Calculated properties

Within PBEsol on r2SCAN geometries, hafnium diffusing by the vacancy mechanism in tetragonal NbAl3 (space group I4/mmm, tetragonal) (on Al's site, paired with a vacancy of Al) (remark: not checked against measurements; an upper bound; activation energies built on it missed their lab check) is found to have an activation energy for migration within the (001) plane of 1.24 eV, an upper-bound activation energy for migration in three dimensions of 1.71 eV and a highest transition-state energy among the impurity hops, referenced to the ground-state impurity–vacancy complex of 0.46 eV.